At the ωB97M-V//ωB97X-D3(BJ) level, the gas-phase dissociation InBr3(py)⁻ → InBr2(py)⁻ (as loosely held pieces) + Br (py: pyridine) (remark: not checked against measurements) shows a dissociation energy D_0 of 2.06 eV.